DFT results

compound  case  method  remark  energy of adsorption (negative = exothermic) [eV]
NO on the Ru(0001) surface at a 2,4-dimethylpentadienyl precoverage of 1.3 nm⁻²  1.59 nm² cell, dmpd: 2,4-dimethylpentadienyl  rev-vdW-DF2  this method missed its lab check on clean surfaces  -3.04